Simulation summary

r2SCAN+U predicts that WNaF6 (No. 12) (element: K) has a mean voltage of filling it with K of 3.06 V.